First-principles data

DFT (r2SCAN) gives the (112) surface of LiLa3TiO7 in P21 a surface energy of 1.0 J m⁻².